Relaxed structures from a DFT study of P on Si's site next to a vacancy of Si in SiC (F-43m)

They can include metastable forms and reference structures, such as a clean host or a free molecule. Learned potentials proposed many of the starting structures, and made any amorphous part.

A periodic cell (C128PSi126, charge -1, net moment 2 μB), relaxed in HSE06:
255
Lattice="-8.6976 8.6976 8.6976 8.6976 -8.6976 8.6976 8.6976 8.6976 -8.6976" pbc="T T T"
C 7.613 7.658 -7.614
Si 6.509 8.71 -6.51
C 7.609 5.445 -5.442
C 5.432 7.613 -5.433
C 9.784 7.61 -5.435
C 7.604 9.787 -5.43
Si 8.7 4.351 -4.352
Si 6.522 6.525 -4.348
Si 4.344 8.7 -4.345
C 7.614 3.267 -3.267
C 11.963 3.259 -3.259
C 5.438 5.439 -3.264
C 9.786 5.437 -3.262
C 3.26 7.609 -3.261
C 7.61 7.612 -3.261
C 5.432 9.788 -3.259
C 3.257 11.967 -3.258
Si 8.695 2.175 -2.176
Si 2.178 4.338 -2.179
Si 10.873 4.347 -2.174
Si 6.527 4.353 -2.176
Si 4.348 6.52 -2.175
Si 8.7 6.525 -2.173
Si 2.174 8.699 -2.175
Si 6.521 8.699 -2.173
Si 4.344 10.88 -2.173
Si 2.17 13.067 -2.171
C 7.61 1.087 -1.089
C 14.144 3.248 -1.084
C 1.085 3.259 -1.086
C 5.449 3.272 -1.095
C 9.784 3.261 -1.088
C 3.26 5.432 -1.088
C 7.614 5.44 -1.089
C 1.089 7.609 -1.09
C 5.434 7.609 -1.088
C 3.26 9.786 -1.088
C 1.087 11.963 -1.087
C 3.364 1.176 -1.017
C 0.952 16.275 -0.952
Si 8.694 0 0
Si 13.044 -0.001 0
Si 2.171 2.145 -0.038
Si 6.518 2.174 -0.003
Si 10.87 2.174 0
Si 15.226 2.164 0.013
Si 0.003 4.345 -0.003
Si 4.345 4.335 -0.005
Si 8.697 4.349 0
Si 2.175 6.519 -0.002
Si 6.521 6.52 0
Si 0.003 8.698 -0.004
Si 4.346 8.698 -0.002
Si 2.174 10.877 -0.001
Si -0.002 13.053 0.001
P 0.019 17.342 -0.02
C 1.041 1.038 1.049
C 7.612 -1.09 1.089
C 11.958 -1.086 1.087
C 5.444 1.081 1.093
C 9.783 1.088 1.089
C 14.126 1.089 1.092
C -1.089 3.26 1.088
C 3.244 3.251 1.089
C 7.61 3.262 1.087
C 11.956 3.26 1.085
C 1.085 5.434 1.086
C 5.431 5.43 1.086
C 9.783 5.435 1.085
C -1.081 7.611 1.08
C 3.261 7.609 1.086
C 7.607 7.608 1.085
C 1.09 9.786 1.086
C 5.432 9.784 1.084
C -1.087 11.958 1.087
C 3.262 11.96 1.088
C 1.092 14.119 1.103
Si 13.045 -2.172 2.175
Si 2.174 -0.018 2.163
Si 6.525 0 2.175
Si 10.87 0.001 2.176
Si -0.014 2.164 2.168
Si 4.347 2.168 2.164
Si 8.697 2.179 2.179
Si 13.04 2.18 2.178
Si 2.172 4.344 2.17
Si 6.523 4.348 2.175
Si -2.177 4.351 2.177
Si 10.871 4.353 2.177
Si -0.001 6.523 2.172
Si 4.348 6.52 2.174
Si 8.7 6.525 2.176
Si -2.169 8.698 2.168
Si 2.176 8.698 2.174
Si 6.522 8.697 2.172
Si 0.001 10.873 2.174
Si 4.35 10.873 2.173
Si -2.173 13.047 2.172
Si 2.172 13.042 2.178
Si 0.009 15.219 2.168
C -3.247 7.617 3.246
C 3.264 -3.264 3.264
C 7.611 -3.267 3.266
C 11.961 -3.258 3.259
C 5.436 -1.09 3.262
C 9.785 -1.089 3.263
C 3.25 1.084 3.251
C 7.613 1.086 3.265
C 11.956 1.09 3.265
C 1.083 3.248 3.25
C -3.265 3.264 3.264
C 5.432 3.258 3.258
C 9.782 3.269 3.267
C -1.087 5.435 3.261
C 3.257 5.433 3.26
C 7.609 5.437 3.261
C 11.952 5.433 3.257
C 1.087 7.61 3.26
C 5.435 7.607 3.261
C 9.783 7.608 3.255
C -1.083 9.786 3.257
C 3.265 9.784 3.264
C 7.604 9.778 3.253
C -3.258 11.963 3.257
C 1.09 11.954 3.267
Si 4.351 -4.351 4.349
Si 2.177 -2.177 4.348
Si 6.523 -2.178 4.349
Si 10.872 -2.178 4.349
Si 4.346 -0.003 4.342
Si 2.172 2.17 4.344
Si 6.524 2.176 4.347
Si -0.004 4.344 4.344
Si 4.348 4.347 4.346
Si -2.183 6.526 4.349
Si 2.173 6.522 4.347
Si -0.003 8.697 4.348
Si -2.172 10.872 4.346
Si -4.348 13.046 4.347
Si -0.001 -0.001 4.35
Si 8.699 0 4.351
Si -2.179 2.18 4.354
Si 10.87 2.183 4.353
Si -4.354 4.362 4.353
Si 8.701 4.366 4.362
Si 6.528 6.524 4.352
Si -4.355 8.703 4.354
Si 4.355 8.695 4.351
Si 2.175 10.869 4.352
C -5.344 7.549 5.343
C 5.437 -3.264 5.439
C 9.785 -3.266 5.437
C 3.262 -1.088 5.436
C 7.611 -1.089 5.436
C 1.087 1.085 5.436
C 5.432 1.086 5.431
C 9.785 1.088 5.437
C -1.086 3.26 5.438
C 3.258 3.259 5.432
C 7.609 3.263 5.435
C -3.258 5.433 5.442
C 1.086 5.432 5.432
C 5.433 5.434 5.433
C -1.087 7.61 5.434
C 3.261 7.61 5.435
C 7.611 7.609 5.436
C -3.25 9.791 5.426
C 1.087 9.783 5.437
C 5.446 9.782 5.447
C -5.429 11.964 5.428
C 7.608 -5.446 5.453
C 9.78 5.458 5.454
Si 6.527 -4.354 6.525
Si 4.35 -2.176 6.524
Si 8.699 -2.178 6.522
Si 2.175 -0.001 6.524
Si 6.523 0 6.521
Si -0.001 2.174 6.524
Si 4.345 2.171 6.522
Si 8.698 2.18 6.523
Si 2.173 4.347 6.521
Si 6.519 4.345 6.525
Si -2.178 4.352 6.523
Si -0.004 6.522 6.52
Si 4.349 6.521 6.52
Si -4.371 6.552 6.521
Si -2.182 8.699 6.52
Si 2.173 8.696 6.522
Si 6.534 8.68 6.523
Si -4.351 10.863 6.511
Si 4.352 10.868 6.525
Si 8.707 6.562 6.562
C 3.265 -3.266 7.611
C 7.611 -3.263 7.611
C 1.089 -1.087 7.611
C 5.437 -1.087 7.61
C -1.09 1.088 7.611
C 3.26 1.085 7.61
C 7.611 1.088 7.607
C -3.268 3.269 7.612
C 1.088 3.261 7.61
C 5.43 3.256 7.607
C -1.086 5.435 7.611
C 3.261 5.437 7.608
C 7.594 5.421 7.605
C -5.454 5.458 7.615
C -3.255 7.608 7.612
C 1.086 7.611 7.608
C 5.435 7.61 7.611
C 3.261 9.783 7.61
C 7.648 9.735 7.656
Si 4.353 -4.354 8.701
Si 2.176 -2.175 8.701
Si 6.525 -2.175 8.698
Si 0 0 8.7
Si 4.349 -0.001 8.7
Si -2.179 2.179 8.698
Si 2.175 2.175 8.7
Si 6.523 2.175 8.695
Si -0.001 4.349 8.698
Si -4.363 4.366 8.694
Si 4.352 4.351 8.695
Si -2.177 6.525 8.695
Si 2.172 6.525 8.695
Si 6.529 6.521 8.687
Si -6.563 6.562 8.687
Si -4.359 8.693 8.679
C 5.436 -3.263 9.784
C 3.262 -1.087 9.784
C 1.088 1.087 9.784
C 5.44 1.089 9.78
C -1.088 3.261 9.784
C 3.266 3.267 9.781
C -3.262 5.436 9.785
C 1.088 5.44 9.78
C 5.441 5.445 9.786
C -5.437 7.609 9.784
Si 4.348 -2.171 10.88
Si 2.177 0.001 10.878
Si 0.002 2.174 10.877
Si 4.351 2.175 10.869
Si -2.175 4.348 10.872
Si 2.175 4.353 10.867
Si -4.353 6.524 10.866
Si 0 6.52 10.873
C 3.271 1.093 11.947
C 1.095 3.272 11.946
C -3.259 3.258 11.962
Si -2.165 2.168 13.048
Si 2.186 2.165 13.048
Si 0.004 4.335 13.05
Si 2.176 -2.145 13.068
Si 0.018 -0.004 13.056
C 1.016 1.176 14.031
Si 0.037 2.145 15.224

A periodic cell (C128PSi126, net moment 3 μB), relaxed in DD-r2SCAN (15.3% exact exchange):
255
Lattice="-8.6887 8.6887 8.6887 8.6887 -8.6887 8.6887 8.6887 8.6887 -8.6887" pbc="T T T"
Si 8.683 8.69 -8.683
C 7.598 7.604 -7.598
Si 8.687 6.518 -6.517
Si 6.513 8.69 -6.514
C 7.602 5.431 -5.432
C 5.427 7.602 -5.428
Si 4.34 4.34 -4.341
Si 6.514 6.515 -4.344
Si 4.342 8.69 -4.343
C 3.252 3.261 -3.253
C 5.428 5.428 -3.259
C 9.774 5.43 -3.261
C 3.256 7.602 -3.256
C 7.601 7.602 -3.259
C 5.428 9.776 -3.259
C 3.26 11.953 -3.261
Si 4.329 2.17 -2.17
Si 2.168 4.346 -2.169
Si 6.513 4.336 -2.176
Si 10.858 4.343 -2.174
Si 4.342 6.515 -2.171
Si 8.687 6.514 -2.174
Si 2.172 8.691 -2.173
Si 6.514 8.689 -2.174
Si 4.345 10.866 -2.175
Si 2.174 13.039 -2.174
C 3.251 1.091 -1.079
C 7.611 1.082 -1.075
C 16.287 1.088 -1.083
C 1.081 3.263 -1.081
C 5.426 3.265 -1.078
C 9.772 3.256 -1.089
C 14.116 3.258 -1.087
C 3.254 5.433 -1.083
C 7.601 5.426 -1.09
C 11.944 5.429 -1.089
C 1.081 7.605 -1.081
C 5.429 7.602 -1.087
C 9.772 7.601 -1.088
C 3.259 9.776 -1.088
C 7.598 9.774 -1.09
C 1.087 11.947 -1.087
C 3.261 14.111 -1.077
C 1.074 16.293 -1.075
Si 8.693 -0.001 0.006
Si 13.031 0 0
Si 2.167 2.175 0.004
Si 6.515 2.171 -0.001
Si 10.859 2.172 0
Si 15.202 2.174 0.002
Si -0.005 4.347 0.004
Si 4.342 4.348 0.004
Si 8.687 4.342 -0.001
Si 13.03 4.343 -0.001
Si 2.171 6.519 0.002
Si 6.515 6.514 -0.002
Si 10.858 6.514 -0.002
Si 0.006 8.705 -0.007
Si 4.345 8.689 -0.001
Si 8.682 8.688 -0.005
Si 2.177 10.865 -0.004
Si 0.003 13.037 -0.003
C 3.257 -1.086 1.086
C 7.604 -1.088 1.089
C 11.947 -1.087 1.087
C 1.082 1.088 1.09
C 5.428 1.086 1.086
C 9.778 1.086 1.09
C 14.116 1.087 1.087
C -1.089 3.26 1.089
C 3.252 3.263 1.089
C 7.602 3.258 1.087
C 11.945 3.259 1.085
C 1.076 5.442 1.088
C 5.428 5.433 1.088
C 9.773 5.43 1.084
C -1.109 7.648 1.109
C 3.258 7.604 1.087
C 7.599 7.6 1.083
C 1.09 9.776 1.083
C 5.43 9.775 1.085
C -1.085 11.947 1.085
C 3.259 11.944 1.089
C 1.085 14.119 1.087
Si 8.69 -2.175 2.173
Si 13.032 -2.173 2.174
Si 2.171 0.001 2.171
Si 6.516 0 2.171
Si 10.862 0 2.174
Si -0.002 2.174 2.175
Si 4.342 2.173 2.171
Si 8.691 2.175 2.172
Si 13.032 2.175 2.173
Si -2.175 4.35 2.174
Si 2.168 4.348 2.176
Si 6.515 4.344 2.172
Si 10.867 4.353 2.171
Si -0.005 6.516 2.189
Si 4.345 6.517 2.174
Si 8.686 6.516 2.171
P -2.19 8.671 2.189
Si 2.175 8.688 2.173
Si 6.517 8.689 2.172
Si 0 10.859 2.155
Si 4.346 10.86 2.173
Si -2.173 13.036 2.172
Si 2.169 13.03 2.17
C -3.155 7.591 3.154
C -1.121 9.735 3.215
C 7.6 -3.256 3.26
C 11.947 -3.261 3.26
C 1.085 -1.085 3.258
C 5.428 -1.086 3.258
C 9.775 -1.087 3.259
C -1.088 1.087 3.261
C 3.257 1.086 3.258
C 7.603 1.087 3.257
C 11.947 1.087 3.26
C -3.26 3.262 3.259
C 1.087 3.258 3.261
C 5.428 3.258 3.258
C 9.778 3.263 3.257
C -1.083 5.428 3.265
C 3.257 5.431 3.26
C 7.599 5.429 3.257
C 1.086 7.603 3.259
C 5.43 7.603 3.26
C 9.769 7.6 3.255
C 3.258 9.773 3.259
C -3.256 11.947 3.256
C 1.076 11.936 3.256
C 3.254 14.116 3.258
Si 8.684 -4.341 4.346
Si 2.17 -2.172 4.343
Si 6.514 -2.171 4.343
Si 10.859 -2.174 4.345
Si -0.001 0 4.346
Si 4.342 0 4.343
Si 8.689 0.001 4.342
Si -2.174 2.175 4.345
Si 2.173 2.171 4.346
Si 6.515 2.171 4.342
Si 10.863 2.177 4.343
Si 0 4.343 4.346
Si 4.344 4.343 4.346
Si 8.685 4.343 4.343
Si -4.343 4.356 4.342
Si -2.18 6.548 4.335
Si 2.174 6.514 4.348
Si 6.518 6.516 4.346
Si -0.004 8.672 4.348
Si 4.345 8.688 4.346
Si -2.192 10.852 4.336
Si 2.17 10.858 4.342
Si -0.001 13.034 4.342
Si 4.342 13.031 4.344
C 7.599 -5.425 5.436
C 5.428 -3.257 5.431
C 9.771 -3.255 5.434
C 3.257 -1.086 5.43
C 7.601 -1.085 5.43
C 1.088 1.086 5.434
C 5.429 1.085 5.43
C 9.776 1.088 5.429
C -1.086 3.259 5.431
C 3.26 3.256 5.434
C 7.599 3.255 5.429
C -3.255 5.445 5.419
C 1.088 5.429 5.433
C 5.43 5.427 5.434
C 9.765 5.422 5.427
C -1.082 7.6 5.434
C 3.258 7.603 5.431
C 7.602 7.603 5.431
C 1.075 9.773 5.42
C 5.43 9.775 5.431
C -1.08 11.943 5.416
C 3.254 11.945 5.428
C -5.545 7.495 5.544
C -3.156 9.874 5.538
Si 8.684 -6.514 6.521
Si 6.512 -4.341 6.52
Si 4.34 -2.175 6.514
Si 8.686 -2.169 6.517
Si 2.173 -0.002 6.52
Si 6.515 0 6.513
Si -0.001 2.172 6.518
Si 4.346 2.169 6.518
Si 8.692 2.176 6.511
Si 2.173 4.343 6.519
Si 6.518 4.341 6.519
Si -2.172 4.353 6.51
Si -4.335 6.52 6.516
Si 0.001 6.514 6.519
Si 4.345 6.517 6.518
Si 8.691 6.518 6.516
Si -6.522 8.702 6.521
Si -2.172 8.678 6.52
Si 2.168 8.686 6.515
Si 6.517 8.689 6.517
Si -0.006 10.857 6.516
Si 4.342 10.86 6.515
C 7.6 -3.247 7.612
C 5.429 -1.086 7.602
C 3.268 1.085 7.613
C 7.605 1.087 7.598
C 5.432 3.247 7.612
C -3.258 3.263 7.599
C 1.088 3.256 7.604
C -1.085 5.43 7.604
C 3.261 5.43 7.602
C 7.601 5.43 7.603
C -3.256 7.6 7.607
C 1.087 7.601 7.604
C 5.43 7.603 7.603
C 3.254 9.775 7.6
Si 6.499 -2.173 8.693
Si 4.34 -0.017 8.692
Si -2.172 2.175 8.686
Si 2.172 2.169 8.694
Si 6.533 2.17 8.688
Si -4.343 4.343 8.691
Si 0 4.342 8.69
Si 4.346 4.345 8.689
Si -6.517 6.518 8.686
Si -2.172 6.516 8.691
Si 2.173 6.514 8.69
Si 6.516 6.518 8.69
Si -4.346 8.689 8.686
C 5.423 -3.261 9.771
C 3.254 -1.088 9.77
C 5.473 1.046 9.809
C 1.075 1.082 9.765
C -1.087 3.258 9.775
C 3.272 3.254 9.768
C -3.258 5.429 9.777
C 1.089 5.426 9.776
C 5.431 5.431 9.775
Si 4.353 -2.141 10.868
Si 2.168 -0.01 10.86
Si 0 2.171 10.861
Si 4.352 2.164 10.88
Si -2.172 4.344 10.861
Si 2.175 4.336 10.864
Si -4.347 6.516 10.859
C 3.15 1.185 11.844
C 3.269 -3.243 11.943
C -1.087 1.086 11.949
C -3.259 3.258 11.948
C 1.077 3.265 11.951
Si 2.172 -2.169 13.023
Si 0.002 0 13.034
Si -2.172 2.173 13.035
Si 2.169 2.17 13.048
C 1.078 1.091 14.126

A periodic cell (C128PSi126, charge -1, net moment 2 μB), relaxed in DD-r2SCAN (15.3% exact exchange):
255
Lattice="-8.6887 8.6887 8.6887 8.6887 -8.6887 8.6887 8.6887 8.6887 -8.6887" pbc="T T T"
C 7.603 7.649 -7.604
Si 6.501 8.701 -6.502
C 7.6 5.439 -5.435
C 5.425 7.604 -5.426
C 9.773 7.601 -5.428
C 7.595 9.776 -5.422
C 5.426 11.949 -5.427
Si 8.69 4.345 -4.347
Si 6.514 6.518 -4.343
Si 4.339 8.692 -4.339
Si 8.687 8.688 -4.341
C 7.605 3.262 -3.263
C 11.949 3.255 -3.255
C 5.431 5.432 -3.26
C 9.775 5.431 -3.258
C 3.256 7.601 -3.257
C 7.601 7.603 -3.257
C 5.425 9.777 -3.254
C 3.253 11.956 -3.254
Si 8.686 2.172 -2.173
Si 2.175 4.333 -2.176
Si 6.52 4.346 -2.173
Si 10.861 4.342 -2.171
Si 4.343 6.512 -2.172
Si 8.69 6.517 -2.17
Si 2.171 8.69 -2.172
Si 6.513 8.69 -2.17
Si 4.338 10.87 -2.17
Si 2.168 13.057 -2.168
C 7.603 1.086 -1.087
C 14.128 3.245 -1.082
C 1.082 3.254 -1.083
C 5.441 3.266 -1.091
C 9.774 3.257 -1.087
C 3.256 5.424 -1.087
C 7.605 5.433 -1.087
C 1.088 7.601 -1.088
C 5.427 7.6 -1.086
C 3.255 9.776 -1.087
C 7.599 9.776 -1.085
C 1.085 11.952 -1.086
C 16.323 1.039 -1.039
C 3.374 1.188 -0.991
C 0.953 16.272 -0.953
Si 8.685 0 0.001
Si 13.029 -0.001 0.001
Si 2.161 2.148 -0.025
Si 6.514 2.171 -0.001
Si 10.858 2.172 0.001
Si 15.206 2.163 0.017
Si 0 4.341 -0.001
Si 4.341 4.331 -0.004
Si 8.688 4.345 0.002
Si 13.035 4.34 0.005
Si 2.172 6.512 -0.002
Si 6.514 6.513 0.001
Si 0.003 8.689 -0.003
Si 4.34 8.689 -0.002
Si 2.17 10.867 -0.001
Si -0.001 13.04 0.001
P 0.017 17.328 -0.017
C 3.257 -1.088 1.088
C 7.604 -1.089 1.089
C 11.945 -1.085 1.087
C 1.038 1.039 1.054
C 5.44 1.081 1.095
C 9.773 1.087 1.089
C 14.11 1.087 1.093
C 3.242 3.248 1.091
C -1.089 3.256 1.088
C 7.603 3.258 1.087
C 11.943 3.256 1.085
C 1.084 5.428 1.086
C 5.425 5.425 1.086
C 9.773 5.429 1.084
C -1.079 7.603 1.078
C 3.256 7.6 1.085
C 7.599 7.599 1.084
C 1.088 9.776 1.085
C 5.425 9.774 1.082
C -1.087 11.947 1.086
C 3.258 11.95 1.086
C 1.089 14.109 1.1
Si 8.687 -2.175 2.174
Si 13.031 -2.171 2.174
Si 2.172 -0.018 2.165
Si 6.52 -0.001 2.176
Si 10.858 0.001 2.175
Si -0.018 2.163 2.171
Si 4.343 2.166 2.165
Si 8.689 2.178 2.178
Si 13.025 2.178 2.178
Si -2.177 4.347 2.176
Si 2.168 4.34 2.171
Si 6.517 4.344 2.174
Si 10.862 4.35 2.177
Si -0.002 6.516 2.171
Si 4.342 6.513 2.172
Si 8.693 6.518 2.176
Si -2.168 8.686 2.167
Si 2.172 8.688 2.172
Si 6.512 8.688 2.168
Si 0.001 10.861 2.172
Si 4.343 10.863 2.17
Si -2.171 13.033 2.17
Si 2.169 13.031 2.174
Si 0.008 15.203 2.168
C 3.247 1.083 3.249
C 1.081 3.245 3.249
C -3.241 7.61 3.24
C 7.593 9.769 3.248
C 3.259 -3.261 3.261
C 7.602 -3.264 3.263
C 11.948 -3.257 3.257
C 5.43 -1.089 3.26
C 9.774 -1.088 3.261
C 7.606 1.085 3.263
C 11.942 1.089 3.263
C 5.427 3.256 3.257
C 9.772 3.266 3.265
C -1.086 5.429 3.258
C 3.254 5.428 3.258
C 7.601 5.431 3.259
C 11.938 5.428 3.253
C 1.086 7.602 3.257
C 5.428 7.599 3.258
C 9.773 7.6 3.252
C -1.081 9.776 3.254
C 3.261 9.774 3.261
C -3.255 11.949 3.254
C 1.088 11.943 3.263
C 5.431 11.944 3.261
Si 4.345 -4.346 4.345
Si 2.174 -2.175 4.345
Si 6.516 -2.176 4.346
Si 10.86 -2.176 4.345
Si 4.342 -0.003 4.34
Si 8.69 0.001 4.348
Si 2.169 2.167 4.342
Si 6.518 2.174 4.344
Si -0.005 4.34 4.341
Si 4.343 4.342 4.343
Si -4.35 4.361 4.349
Si -2.184 6.519 4.344
Si 2.17 6.515 4.343
Si 6.52 6.516 4.347
Si -0.004 8.688 4.344
Si 4.348 8.686 4.346
Si 8.698 8.676 4.344
Si -2.171 10.858 4.341
Si 2.172 10.858 4.347
Si -4.343 13.03 4.342
Si -2.179 2.178 4.351
Si 10.858 2.182 4.35
Si 8.695 4.365 4.359
Si -4.361 8.676 4.36
C 7.597 -5.44 5.446
C 5.43 -3.261 5.434
C 9.775 -3.264 5.432
C 3.258 -1.087 5.431
C 7.603 -1.088 5.432
C 1.085 1.084 5.432
C 5.427 1.085 5.427
C 9.775 1.087 5.433
C -1.085 3.256 5.434
C 3.254 3.255 5.428
C 7.602 3.261 5.43
C -3.254 5.428 5.438
C 1.084 5.426 5.427
C 5.427 5.428 5.429
C 9.772 5.456 5.448
C -5.358 7.565 5.357
C -1.087 7.602 5.429
C 3.257 7.602 5.43
C 7.6 7.601 5.431
C -3.247 9.778 5.42
C 1.085 9.773 5.431
C 5.439 9.772 5.441
C -5.425 11.947 5.424
Si 6.517 -4.349 6.52
Si 4.345 -2.174 6.518
Si 8.69 -2.176 6.516
Si 2.172 -0.002 6.519
Si 6.516 0 6.516
Si -0.002 2.171 6.518
Si 4.341 2.169 6.516
Si 8.689 2.178 6.517
Si 2.17 4.342 6.515
Si 6.514 4.342 6.519
Si -2.178 4.35 6.515
Si -0.005 6.516 6.514
Si 4.343 6.514 6.514
Si -4.38 6.56 6.497
Si -2.18 8.689 6.514
Si 2.169 8.687 6.516
Si 6.523 8.67 6.516
Si -4.339 10.85 6.499
Si 4.346 10.856 6.519
Si 8.703 6.559 6.552
C 3.261 -3.262 7.603
C 7.602 -3.261 7.604
C 1.087 -1.086 7.603
C 5.431 -1.087 7.602
C 3.257 1.084 7.603
C 7.603 1.087 7.6
C -3.266 3.266 7.604
C 1.086 3.257 7.603
C 5.425 3.254 7.6
C -1.085 5.429 7.603
C 3.257 5.431 7.601
C 7.588 5.42 7.598
C -5.449 5.456 7.605
C -3.253 7.6 7.603
C 1.085 7.602 7.601
C 5.428 7.601 7.604
C 3.256 9.772 7.603
Si 2.174 -2.173 8.693
Si 6.517 -2.173 8.69
Si -0.002 0 8.692
Si 4.344 -0.001 8.692
Si -2.179 2.177 8.688
Si 2.172 2.172 8.691
Si 6.516 2.172 8.687
Si -0.002 4.345 8.688
Si 4.346 4.345 8.687
Si -4.36 4.365 8.682
Si -2.177 6.518 8.684
Si 2.169 6.517 8.687
Si 6.52 6.514 8.679
Si -6.553 6.559 8.674
Si -4.345 8.676 8.679
C 5.43 -3.26 9.774
C 3.259 -1.086 9.775
C 1.086 1.086 9.774
C 5.434 1.087 9.769
C -1.088 3.258 9.774
C 3.262 3.262 9.772
C -3.26 5.431 9.775
C 1.086 5.433 9.772
C 5.435 5.439 9.777
Si 4.344 -2.169 10.872
Si 2.174 0 10.868
Si 0 2.171 10.863
Si 4.346 2.169 10.859
Si -2.175 4.344 10.86
Si 2.172 4.346 10.856
Si -4.348 6.516 10.857
C 3.268 1.089 11.935
C 1.091 3.266 11.935
Si -2.166 2.166 13.034
Si 2.189 2.161 13.027
Si 0.003 4.331 13.036
Si 2.191 -2.128 13.068
C 0.991 1.188 14.003
Si 0.025 2.148 15.216
